Relaxed structures from a DFT study of the ligand transfer F* + Al(C2H5)3 → C2H5* + AlF(C2H5)2, which hands C2H5 to a top Zr atom (originally bonded to 6 F) on β-ZrF4(100)

They can include metastable forms and reference structures, such as a clean host or a free molecule. Learned potentials proposed many of the starting structures, and made any amorphous part.

A slab (AlC6F128H15Zr32), relaxed in r2SCAN+rVV10 with the first 54 atoms held:
182
Lattice="12.5928 0 0 3.1541 12.1914 0 0 0 30" pbc="T T F"
F 8.293 0.229 6.013
F 3.203 1.425 6
F 3.574 6.325 6.014
F 11.076 7.521 6
F 10.513 4.226 6.604
F 6.764 6.041 6.618
F 5.794 10.322 6.604
F 14.638 12.137 6.617
F 1.495 4.386 6.896
F 9.369 10.482 6.896
F 5.878 0.895 7.079
F 13.751 6.991 7.079
F 4.005 3.724 7.285
F 11.879 9.819 7.285
Zr 4.113 1.719 7.613
Zr 2.83 5.574 7.57
Zr 11.987 7.815 7.613
Zr 10.704 11.67 7.57
F 10.845 2.102 8.087
F 6.126 8.197 8.088
F 8.74 5.354 8.188
F 4.021 11.45 8.188
F 11.486 5.972 8.32
F 6.767 12.068 8.32
F 4.787 5.819 8.4
F 12.66 11.915 8.4
Zr 11.532 0.152 8.48
Zr 10.416 4.125 8.471
Zr 6.812 6.248 8.48
Zr 5.697 10.221 8.471
F 7.436 0.999 9.049
F 2.662 2.151 9
F 2.717 7.094 9.049
F 10.536 8.247 9.001
F 0.376 1.393 9.327
F 5.309 2.244 9.284
F 8.855 3.015 9.265
F 12.305 3.808 9.312
F 6.688 4.335 9.289
F 8.249 7.488 9.327
F 13.182 8.34 9.285
F 4.135 9.111 9.265
F 7.586 9.904 9.312
F 14.561 10.431 9.289
F 2.225 4.56 9.396
F 10.1 10.656 9.396
F 10.72 0.757 10.428
Zr 7.088 2.545 10.386
Zr 1.327 2.974 10.4
F 10.132 5.055 10.414
F 6.001 6.853 10.428
Zr 2.369 8.641 10.386
Zr 9.201 9.069 10.4
F 5.413 11.15 10.414
F 6.203 0.956 11.447
F 9.714 7.287 11.446
F 1.826 1.192 11.454
F 8.641 1.645 11.492
F 3.098 3.323 11.483
F 8.027 4.057 11.455
F 14.098 7.047 11.455
F 3.92 7.74 11.478
F 10.951 9.442 11.514
F 13.48 9.578 11.53
F 3.303 10.16 11.458
F 8.672 10.749 11.534
F 12.28 2.459 11.566
F 5.622 3.462 11.564
F 13.386 4.637 11.554
F 7.572 8.556 11.565
Zr 9.382 5.391 12.337
Zr 4.662 11.49 12.349
F 12.203 0.101 12.387
Zr 10.609 1.465 12.371
F 10.289 3.487 12.386
F 7.502 6.2 12.36
Zr 5.886 7.56 12.364
F 5.574 9.58 12.363
F 5.105 5.675 12.741
F 11.388 5.678 12.781
F 6.664 11.775 12.798
F 12.954 11.782 12.75
F 2.701 5.188 13.072
F 12.491 7.873 13.122
F 4.593 1.783 13.193
Zr 4.287 3.814 13.168
Zr 13.402 5.987 13.164
Zr 12.189 9.904 13.174
F 10.56 11.251 13.177
Zr 8.685 12.077 13.159
F 6.92 1.27 13.937
F 4.551 7.873 13.944
F 1.478 0.667 13.99
F 9.311 1.792 13.985
F 2.624 2.87 14.044
F 8.6 4.336 14.007
F 9.388 6.747 13.965
F 14.13 9.707 14.002
F 8.378 10.1 14
F 3.931 10.432 14
F 11.816 1.9 14.099
F 6.203 3.656 14.084
F 13.097 4.125 14.114
F 2.146 7.279 14.08
F 7.076 7.959 14.079
F 10.586 8.898 14.093
F 4.91 0.134 15.106
Zr 7.812 2.727 15.11
F 4.145 4.653 15.088
F 12.591 6.361 15.141
Zr 8.853 8.397 15.128
Zr 3.128 8.845 15.137
F 12.086 10.674 15.114
Zr 0.959 2.312 15.19
F 9.582 3.228 16.097
F 4.94 9.26 16.064
F 8.253 0.953 16.2
F 2.667 1.467 16.183
F 6.07 2.174 16.182
F 8.048 6.756 16.179
F 3.522 7.079 16.233
F 13.892 8.37 16.193
F 9.764 10.012 16.21
F 1.904 3.857 16.309
F 10.455 7.512 16.306
F 0.286 0.751 16.391
F 2.716 10.361 16.398
F 12.138 3.169 16.485
F 7.353 4.223 16.514
F 7.485 9.151 16.479
Zr 4.504 1.107 17.049
Zr 3.361 5.139 17.032
Zr 12.406 7.263 17.007
Zr 11.222 11.243 17.031
F 5.391 5.724 17.232
F 6.724 11.46 17.183
F 13.244 11.67 17.214
F 4.158 3.215 17.31
F 14.103 6.073 17.308
F 11.867 9.252 17.382
F 9.371 12.156 17.436
F 11.601 5.487 17.542
Zr 7.315 5.741 17.901
Zr 6.003 9.557 17.932
Zr 10.614 3.548 17.962
Zr 15.159 11.818 18.034
F 11.154 1.54 18.177
F 9.268 5.292 18.16
F 4.446 10.946 18.197
F 7.111 7.654 18.464
F 4.631 8.343 18.495
F 8.958 2.826 18.606
H 0.996 1.175 18.727
F 14.376 9.968 18.842
F 4.289 1.161 18.915
F 3.388 5.147 18.909
F 11.305 11.318 18.908
F 12.931 7.641 18.956
F 6.849 4.955 19.541
F 11.504 3.819 19.614
F 6.788 10.112 19.56
C 0.83 1.034 19.83
H 3.187 7.21 20.144
Al 13.8 8.831 20.113
C 12.337 0.017 20.156
H 1.813 0.727 20.184
H 0.594 2.039 20.175
H 11.459 0.46 20.629
H 11.433 9.568 20.731
H 3.26 11.366 20.741
C 2.682 7.829 20.888
H 4.269 9.333 20.947
C 12.412 9.645 21.214
H 12.584 10.724 21.303
H 2.232 7.117 21.593
C 3.724 8.679 21.632
H 4.472 8.063 22.139
H 3.269 9.318 22.395
H 12.119 7.946 22.569
C 12.35 9.013 22.615
H 13.302 9.105 23.144
H 11.586 9.479 23.243

A slab (C2F127H5Zr32), relaxed in r2SCAN+rVV10 with the first 54 atoms held:
166
Lattice="12.5928 0 0 3.1541 12.1914 0 0 0 30" pbc="T T F"
F 8.293 0.229 6.014
F 3.203 1.425 6
F 3.574 6.325 6.014
F 11.076 7.521 6
F 10.513 4.226 6.604
F 6.764 6.041 6.618
F 5.794 10.322 6.604
F 14.638 12.137 6.618
F 1.495 4.386 6.896
F 9.369 10.482 6.896
F 5.878 0.895 7.079
F 13.751 6.991 7.079
F 4.005 3.724 7.285
F 11.879 9.819 7.285
Zr 4.113 1.719 7.613
Zr 2.83 5.574 7.57
Zr 11.987 7.815 7.613
Zr 10.704 11.67 7.57
F 10.845 2.102 8.087
F 6.126 8.197 8.088
F 8.74 5.354 8.188
F 4.021 11.45 8.188
F 11.486 5.972 8.32
F 6.767 12.068 8.32
F 4.787 5.819 8.4
F 12.66 11.915 8.4
Zr 11.532 0.152 8.48
Zr 10.416 4.125 8.471
Zr 6.812 6.248 8.48
Zr 5.697 10.221 8.471
F 7.436 0.999 9.049
F 2.662 2.151 9
F 2.717 7.094 9.049
F 10.536 8.247 9.001
F 0.376 1.393 9.327
F 5.309 2.244 9.284
F 8.855 3.015 9.265
F 12.305 3.808 9.312
F 6.688 4.335 9.289
F 8.249 7.488 9.327
F 13.182 8.34 9.285
F 4.135 9.111 9.265
F 7.586 9.904 9.312
F 14.561 10.431 9.289
F 2.225 4.56 9.396
F 10.1 10.656 9.396
F 10.72 0.757 10.428
Zr 7.088 2.545 10.386
Zr 1.327 2.974 10.4
F 10.132 5.055 10.414
F 6.001 6.853 10.428
Zr 2.369 8.641 10.386
Zr 9.201 9.069 10.4
F 5.413 11.15 10.414
F 14.085 7.042 11.424
F 9.705 7.287 11.445
F 6.193 0.968 11.46
F 1.835 1.198 11.46
F 8.639 1.64 11.492
F 3.12 3.35 11.457
F 8.03 4.05 11.459
F 13.399 4.632 11.547
F 3.92 7.736 11.485
F 10.953 9.441 11.51
F 3.314 10.15 11.456
F 8.665 10.752 11.529
F 12.282 2.458 11.574
F 5.629 3.466 11.569
F 7.563 8.558 11.562
F 13.499 9.578 11.557
Zr 9.38 5.387 12.341
Zr 4.66 11.486 12.347
F 12.206 0.092 12.357
Zr 10.607 1.46 12.369
F 10.29 3.481 12.396
F 7.498 6.194 12.354
Zr 5.886 7.562 12.364
F 5.577 9.587 12.385
F 5.106 5.68 12.761
F 11.386 5.684 12.754
F 6.663 11.786 12.802
F 12.958 11.781 12.752
F 2.702 5.213 13.111
Zr 13.399 6.002 13.143
F 12.467 7.885 13.1
F 10.557 11.257 13.144
F 4.6 1.788 13.242
Zr 4.294 3.818 13.163
Zr 12.174 9.913 13.187
Zr 8.681 12.072 13.165
F 2.564 2.884 13.897
F 1.468 0.636 13.989
F 6.928 1.249 13.962
F 9.306 1.774 13.989
F 8.612 4.327 14.022
F 9.386 6.751 13.956
F 2.165 7.375 13.965
F 4.566 7.885 13.963
F 8.375 10.091 13.989
F 3.889 10.416 14.004
F 11.815 1.835 14.104
F 6.226 3.649 14.081
F 13.049 4.106 14.061
F 7.073 7.946 14.072
F 10.578 8.921 14.107
F 14.071 9.743 14.079
F 4.965 0.096 15.126
Zr 0.99 2.35 15.117
Zr 7.811 2.706 15.118
F 4.143 4.557 15.106
F 12.712 6.355 15.077
Zr 8.841 8.39 15.13
Zr 3.097 8.82 15.126
F 12.035 10.732 15.133
F 2.813 1.549 15.99
F 9.588 3.172 16.087
F 4.858 9.246 16.114
F 6.067 2.18 16.202
F 8.033 6.75 16.175
F 3.505 7.01 16.17
F 8.265 0.925 16.271
F 1.905 3.873 16.268
F 10.429 7.538 16.266
F 13.956 8.327 16.262
F 9.717 10.003 16.25
F 12.153 3.093 16.404
F 15.248 10.408 16.412
F 0.539 0.822 16.475
F 7.394 4.201 16.545
F 7.429 9.145 16.451
Zr 4.494 1.103 17.046
Zr 12.364 7.219 17.03
Zr 3.356 5.13 17.064
F 11.471 5.364 17.097
Zr 11.175 11.2 17.079
F 6.659 11.47 17.124
F 5.404 5.711 17.205
F 11.911 9.245 17.337
F 4.142 3.215 17.387
F 14.085 6.046 17.392
F 13.225 11.51 17.428
F 9.342 12.158 17.482
Zr 10.646 3.597 17.886
Zr 7.324 5.741 17.908
Zr 5.989 9.569 17.936
Zr 15.186 11.9 17.869
F 11.118 1.532 18.038
F 9.287 5.341 18.192
F 4.419 10.972 18.189
F 7.068 7.66 18.451
F 4.603 8.412 18.585
F 9.047 2.9 18.694
F 4.155 1.116 18.898
F 3.44 5.23 18.934
F 12.198 7.172 18.903
F 11.179 11.175 18.961
H 0.763 1.094 19.075
F 11.792 3.81 19.381
F 6.827 4.952 19.537
F 6.823 10.161 19.523
C 15.141 11.806 20.035
C 0.455 0.705 20.09
H 14.174 12.117 20.433
H 1.4 0.359 20.503
H 2.867 10.865 20.48
H 12.715 1.612 20.59
